DFT results

| Compound | Symmetry | System | Functional | Remark | Result |
|---|---|---|---|---|---|
| Au1 In1 Mg1 | F4̄3m | Cd substituting for In (Cd_In), substituted fraction x = 1/16 | DFT-PBEsol | doubtful | substitutional energy 0.26 eV |
| Al6 Co2 Ni3 Ru1 | Pmm2 | neutral antisite Ru on the Co sublattice (Ru_Co) (next to 8 Al, 3 Co and 3 Ni), 24 atoms per supercell | DFT-r2SCAN | - | DOS near EF (about ±0.4 eV) 0.328 states/eV per atom; degree of spin polarisation around EF 13.16 % |
| Co3 Ru3 W2 | P6̄m2 | neutral Co vacancy (V_Co), 24-atom supercell, elemental reference states | mBEEF | doubtful: it includes the strain energy of another functional's geometry | defect formation energy 2.44 eV |
| Hf2TaSe6 | R-3 | sheet, 1 layer | rVV10 | - | work function 5.04 eV |
| palmierite-type strontium orthovanadate | - | Br substituting for O (Br_O) (2-fold site), substituted fraction x = 1/16 | r²SCAN+rVV10 | - | total spin magnetic moment of the cell 1 μB; largest local magnetic moment (spin contribution) 0.740 μB |
| Ca2 Pd1 Pt1 Sn4 | Amm2 | - | HSE12s | - | DOS near EF (about ±0.4 eV) 0.283 states/eV per atom |
| Mo2C | Pnnm | (010) surface, 5.2 Å film | DFT-HSE06 | doubtful: it includes the strain energy of another functional's geometry | surface formation energy 3.28 J m⁻² |
| Fe3 Ge4 Mn4 Ni1 | Imm2 | - | DFT-r2SCAN | doubtful | cell volume per atom 13.2 Å3/atom |
| Ca2 N2 Sr1 | P3̄m1 | - | DFT (LDA) | - | average electron effective mass 0.26 m0 |
| Ba5 S6 Sn1 (010) | C2/m | film thickness 6.6 Å | r²SCAN+SOC | - | calculated direct band gap 1.508 eV |
| Cd7 S4 Se3 | R3m | neutral Cd vacancy (V_Cd) (site 3 of 7), 42-atom supercell, elemental reference states | SevenNet-l3i5 (machine-learned potential) | - | defect formation energy 3.15 eV |
| Ag1 Al3 Ti2 | Cmmm | - | r²SCAN+SOC | - | formation energy from the elements -0.36 eV atom⁻¹ |
| Mg2 S1 Te4 Zn3 (112̄0) | R3m | film thickness 6.4 Å | DFT-r2SCAN | - | average nearest-neighbor distance 2.539 Å; separation of the film's two opposite outermost atomic planes 4.954 Å; closest atom–atom distance 2.361 Å |
| MgCdS2 | R3m | (11-20) surface, 4.1 Å film | r²SCAN+D3(BJ)-ATM | - | conduction band minimum below the vacuum level 3.39 eV |
| Sc5 Si3 | P6₃/mcm | Ti substituting for Sc (Ti_Sc) (8-fold site), substituted fraction x = 1/30 | DFT-HSE06 | - | substitutional energy 0.36 eV |
| bcc tungsten | - | substitutional Ce (Ce_W), substituted fraction x = 1/32 | DFT-PBEsol | - | DOS near EF (about ±0.4 eV) 0.515 states/eV per atom |
| y-YDS | - | Nb substituting for Si (Nb_Si) (site 2 of 2), substituted fraction x = 1/8 | OFR2 | doubtful: it includes the strain energy of another functional's geometry | substitutional energy 2.32 eV |
| Ge1 Ir1 Ta1 | Pnma | - | DFT-PBEsol | - | cell volume per atom 15.3 Å3/atom |
| Al1 Ta1 Ti1 | - | (10-10) film, ~8 Å thick | DFT-r2SCAN | - | DOS near EF (about ±0.2 eV) 0.819 states/eV per atom |
| Nb2 Si2 W1 (100) | P4/mbm | film thickness 6.6 Å | HSE12s | doubtful: it includes the strain energy of another functional's geometry | surface formation energy 2.68 J m⁻² |
| TiW | Pmmn | neutral W vacancy (next to 4 Ti and 4 W), 32-atom cell, Ti-rich | DFT-r2SCAN | - | defect formation energy 2.49 eV |
| S4 Sn1 Zr1 (110) | Imma | film thickness 5.1 Å | DFT (LDA) | doubtful: it includes the strain energy of another functional's geometry | surface formation energy 0.49 J m⁻² |
| BFN | P4/mmm | Hf substituting for Nb (Hf_Nb), substituted fraction x = 1/4 | DFT-PBEsol | not the ground state | cell parameter a 4.013 Å; lattice constant c 8.120 Å; ⟨dNN⟩ (dopant site, 6-fold coordination) 2.060 Å; ΔV_atom/V_atom 0.429 % |
| S3 Se1 Sn1 Ti1 | Cm | sheet, 2 monolayers | DFT-r2SCAN | doubtful | conduction band minimum below the vacuum level 6.40 eV |